First-principles data

Compound & Symmetry & System & Functional & Remark & Result \\
\hline
Co & P63/mmc & cleavage on the (10-10) plane, cut between atomic planes 1.42 Å apart & PBEsol & - & energy per unit area to pull the two half-crystals rigidly apart by 1.05 Å 3.179 J m⁻²; energy per unit area to pull the two half-crystals rigidly apart by 1.4 Å 3.986 J m⁻²; energy per unit area to pull the two half-crystals rigidly apart by 1.9 Å 4.738 J m⁻²; energy per unit area to pull the two half-crystals rigidly apart by 2.6 Å 5.237 J m⁻²; energy per unit area to pull the two half-crystals rigidly apart by 3.6 Å 5.444 J m⁻²; unrelaxed cleavage energy at full separation 5.484 J m⁻² \\
AlN & P63mc & cleavage on the (01-12) plane, wurtzite structure, a corrugated cut whose sides interlock by 0.61 Å, with N outermost on both sides & r²SCAN & this cut was chosen for its relaxed work, and a flat one may break fewer bonds & energy per unit area to pull the two half-crystals rigidly apart by 0.15 Å 0.238 J m⁻²; energy per unit area to pull the two half-crystals rigidly apart by 0.3 Å 0.828 J m⁻²; energy per unit area to pull the two half-crystals rigidly apart by 0.45 Å 1.622 J m⁻²; energy per unit area to pull the two half-crystals rigidly apart by 0.6 Å 2.515 J m⁻²; energy per unit area to pull the two half-crystals rigidly apart by 0.66 Å 2.882 J m⁻²; energy per unit area to pull the two half-crystals rigidly apart by 0.8 Å 3.733 J m⁻² \\
cubic CoSi$_2$ & Fm-3m & brittle cleavage parallel to the (110) crystallographic plane, CaF2-type, interlayer spacing of 1.88 Å at the cleavage plane, mixed Co–Si termination on both faces & r²SCAN & - & energy per unit area to pull the two half-crystals rigidly apart by 0.15 Å 0.152 J m⁻²; energy per unit area to pull the two half-crystals rigidly apart by 0.3 Å 0.515 J m⁻²; energy per unit area to pull the two half-crystals rigidly apart by 0.45 Å 0.969 J m⁻²; energy per unit area to pull the two half-crystals rigidly apart by 0.49 Å 1.095 J m⁻²; energy per unit area to pull the two half-crystals rigidly apart by 0.6 Å 1.436 J m⁻²; energy per unit area to pull the two half-crystals rigidly apart by 0.8 Å 2.003 J m⁻² \\
cubic Cu & Fm-3m & cleavage along a (111) plane decorated with H interstitials, 18.09 H atoms/nm² (1 per primitive in-plane cell), charge-neutral supercell, cleaved between atomic layers 2.06 Å apart & r²SCAN & - & energy per unit area to pull the two half-crystals rigidly apart by 2.2 Å 1.943 J m⁻²; unrelaxed cleavage energy at full separation 2.108 J m⁻² \\
tetragonal TaAl$_3$ & I4/mmm & brittle cleavage parallel to the (001) crystallographic plane, D022 structure, cut between atomic planes 2.12 Å apart, with Al outermost on one side and Ta and Al on the other & r²SCAN & - & energy per unit area to pull the two half-crystals rigidly apart by 0.15 Å 0.118 J m⁻²; energy per unit area to pull the two half-crystals rigidly apart by 0.3 Å 0.416 J m⁻²; energy per unit area to pull the two half-crystals rigidly apart by 0.45 Å 0.819 J m⁻²; energy per unit area to pull the two half-crystals rigidly apart by 0.6 Å 1.271 J m⁻²; energy per unit area to pull the two half-crystals rigidly apart by 0.65 Å 1.421 J m⁻²; energy per unit area to pull the two half-crystals rigidly apart by 0.8 Å 1.882 J m⁻² \\
rhombohedral Al$_2$O$_3$ & R-3c & cleavage along a (01-12) plane decorated with H interstitials, corundum lattice, H sheet concentration 8.2 at./nm² (2 per primitive surface unit cell), cell neutral overall, parted between atomic planes initially 1.35 Å apart, both halves ending in O & r²SCAN & - & energy per unit area to pull the two half-crystals rigidly apart by 0.25 Å 0.478 J m⁻²; energy per unit area to pull the two half-crystals rigidly apart by 0.39 Å 0.934 J m⁻²; energy per unit area to pull the two half-crystals rigidly apart by 0.45 Å 1.135 J m⁻²; energy per unit area to pull the two half-crystals rigidly apart by 0.65 Å 1.764 J m⁻²; energy per unit area to pull the two half-crystals rigidly apart by 0.9 Å 2.398 J m⁻²; energy per unit area to pull the two half-crystals rigidly apart by 1.4 Å 3.169 J m⁻² \\
Al & Fm-3m & cleavage through a sheet of Au on Al sites in the (111) plane, 3.63 Au per nm² or 1 per 4 primitive cells of the plane, neutral cell, cut between atomic planes 2.30 Å apart & r²SCAN & - & unrelaxed cleavage energy at full separation 1.740 J m⁻² \\
Si & Fd-3m & cleavage through a sheet of Te on Si sites in the (111) plane, 1.95 Te per nm² or 1 per 4 primitive cells of the plane, neutral cell, cut between atomic planes 2.36 Å apart & r²SCAN & - & energy per unit area to pull the two half-crystals rigidly apart by 0.25 Å 0.209 J m⁻²; energy per unit area to pull the two half-crystals rigidly apart by 0.45 Å 0.528 J m⁻²; energy per unit area to pull the two half-crystals rigidly apart by 0.65 Å 0.863 J m⁻²; energy per unit area to pull the two half-crystals rigidly apart by 0.9 Å 1.245 J m⁻²; energy per unit area to pull the two half-crystals rigidly apart by 1.4 Å 1.826 J m⁻²; energy per unit area to pull the two half-crystals rigidly apart by 2.2 Å 2.249 J m⁻² \\